{"compound": "amorphous InGaZnO4 (cooled at 270 K/ps)", "system": "O atom (bonded to 2 In and 1 Zn; 2.86 Å from the defect) at an O vacancy holding one H (charge -1; as H on metal; the missing O was bonded to 1 In, 1 Ga and 2 Zn; nearest metals Ga at 1.9 Å, Zn at 2.4 Å, Zn at 2.5 Å, In at 2.9 Å and Ga at 3.4 Å)", "method": "r2SCAN meta-GGA", "remark": "such values missed their lab check; a learned potential made the glass; it may ionize in a larger cell; metals trap two of the electrons, and in HSE06 such forms are almost never as stable as charge +1", "¹⁷O NMR quadrupolar coupling parameter C_Q [MHz]": 4.29, "EFG asymmetry parameter η": 0.28}